With DFT (r2SCAN), we obtain for the CoNi (100) surface (Pmma, no. 51) a surface energy of 2.31 J/m².

Calculations on Ba2ThTe4 (Pbam, no. 55) (temperature: 300) with r2SCAN+rVV10 yield a lattice thermal conductivity in its best direction at 300 K by the Boltzmann equation in r2SCAN of 2.41 W/(m K), a mean lattice thermal conductivity with one isotope of each element at 300 K by the Boltzmann equation in r2SCAN of 1.74 W/(m K), a share of the heat-carrying phonons' scattering that is by four-phonon collisions at 300 K by the Boltzmann equation in r2SCAN of 10.1 %, a free path beyond which half of the heat is carried at 300 K by the Boltzmann equation in r2SCAN of 16.5 nm, a lattice thermal conductivity along a at 300 K by the Boltzmann equation in r2SCAN of 1.73 W/(m K) and a lattice thermal conductivity along b at 300 K by the Boltzmann equation in r2SCAN of 1.04 W/(m K).

With r2SCAN+U, we obtain for AgFePt2O6 (C2/m, no. 12) (remark: the magnetic order is undecided) a magnetic moment of 0.50 μB per atom.

With DFT (r2SCAN), we obtain for Mg2HfIr2Cu (P4/mmm, no. 123) a volume of 15.8 Å³ per atom.